Crystal & Theory & Remark & Result \\
\hline
triclinic HfZrO$_{4}$(101) [baddeleyite (-101)] with a Mo$_{2}$C(010) overlayer & r²SCAN+rVV10 & - & shortest distance across 2.00 Å; interface dipole 1.27 eV \\
Ba$_{0.5}$Ca$_{0.5}$ZrO$_{3}$/PbZrO$_{3}$ interface, (001) orientation, at the in-plane lattice constant of PbZrO$_{3}$ & a dielectric-dependent hybrid + SOC & this method failed a lab check: barrier for electrons & electron barrier from the first layer into the second -0.845 eV \\
a-Hf$_{2}$Y$_{2}$O$_{7}$ on a GaN substrate & DFT (r2SCAN) & a learned potential made the glass & insulator density 7.044 g/cm³; insulator's optical permittivity 3.930 \\
LaSe/Ge(100) & r²SCAN with HSE06 band edges & this method failed its lab check & electron barrier 0.77 eV; hole barrier -0.12 eV \\
2D heterostructure WTe$_{2}$/Mo$_{0.25}$W$_{0.75}$Te$_{2}$ & r²SCAN+rVV10 with HSE06 band edges & this method failed a lab check: barrier for holes & hole barrier from the lower sheet into the upper -0.075 eV \\
Fd-3m YNi2(110) on C2/m As2Te3(001) & r²SCAN+rVV10 with HSE06 band edges & this method failed a lab check: a barrier's change between two metals on one substrate & electron barrier 0.07 eV; hole barrier 0.60 eV \\
epitaxial Nd$_{2}$O$_{3}$ on a Si(111) substrate & r²SCAN with HSE06 band edges & this method failed its lab check; 4f levels left out & hole barrier 2.09 eV; photoemission threshold 3.10 eV \\
GaP(110)/cubic ZnS(110) heterointerface & hybrid DFT (HSE06) & this method missed its lab check & conduction offset (film less substrate) -0.06 eV \\